DFT results

## tetragonal La2SnO (space group P4/nmm)
HSE06 results
magnetization M: 0.0 μ_B/atom

## MgAgAs (space group Pnma)
r²SCAN results
magnetization M: 0.0 μ_B/atom